Computed values

Calculations on the V_{Al}-Zn_{Al} complex in α-Al₂O₃ (charge -1, spin 3/2, about C1 symmetry, nucleus: O with 3 Al at 1.82 to 2.01 Å and 1 Zn at 2.13 Å, 5.6 Å from the atom with the most spin) with r2SCAN on HSE06 geometries (remark: the ground state is unsure) yield an eQV_zz/h at the ¹⁷O nucleus of 2.25 MHz and a Voronoi atomic spin population ρ of 0.107 electrons. With r2SCAN on HSE06 geometries, we obtain for the Ti_{Hf}-Al_{Zr} complex in ZrHfO₄ [Pc] (polar orthorhombic phase, Hf and Zr in alternate (001) planes, charge 0, spin 1/2, about C1 symmetry, nucleus: O with 1 Al at 1.97 Å, 1 Hf at 2.31 Å and 1 Zr at 2.46 Å, with the most spin) (remark: a lower, rearranged state exists) an eQV_zz/h at the ¹⁷O nucleus of -12.2 MHz and a Voronoi atomic spin population ρ of 0.767 electrons. Calculations on the Fe_{Ga}-C_{O} complex in monoclinic Ga₂O₃ (charge +3, spin 2, on the Ga site with 6 O at a mean 2.00 Å and the O site with 3 Ga at a mean 1.87 Å, about Cs symmetry, nucleus: O with 1 C at 1.29 Å and 1 Ga at 1.96 Å, 2.71 Å from the atom with the most spin, mean of 2 alike) with r2SCAN on HSE06 geometries (remark: the sign means little, as η is near 1) yield an eQV_zz/h at the ¹⁷O nucleus of -7.66 MHz. Calculations on Sr on Hf's site next to Zr on Hf's site in monoclinic HfO2 [P21/c] (charge -1, spin 1/2, about C1 symmetry, nucleus: O with 1 O at 2.09 Å and 4 Hf at 2.18 to 2.42 Å, 2.09 Å from the atom with the most spin) with r2SCAN on HSE06 geometries yield an eQV_zz/h at the ¹⁷O nucleus of -6.02 MHz and a Voronoi atomic spin population ρ of 0.395 electrons. Calculations on Ru on Zr's site in monoclinic ZrO2 [P21/c] (charge +1, spin 3/2, about C1 symmetry, nucleus: O with 1 Ru at 1.93 Å and 2 Zr at 2.12 Å, 1.93 Å from the atom with the most spin) with r2SCAN on HSE06 geometries yield an eQV_zz/h at the ¹⁷O nucleus of -4.43 MHz and a Voronoi atomic spin population ρ of 0.102 electrons. Calculations on La_{Hf} in HfSiO₄ [I4₁/amd] (charge 0, spin 1/2, about C1 symmetry, nucleus: O with 1 Si at 1.65 Å and 1 Hf at 2.09 Å, with the most spin) with r2SCAN on HSE06 geometries (remark: the defect's images may have set the spin's place) yield an eQV_zz/h at the ¹⁷O nucleus of -7.71 MHz and a Voronoi atomic spin population ρ of 0.493 electrons. With r2SCAN on HSE06 geometries, we obtain for Ru_{Ge} in tetragonal GeO₂ (charge +1, spin 3/2, about D2h symmetry, nucleus: O with 3 Ge at 1.88 to 1.91 Å, 3.45 Å from the atom with the most spin, mean of 4 alike) an eQV_zz/h at the ¹⁷O nucleus of 8.00 MHz and a Voronoi atomic spin population ρ of 0.015 electrons.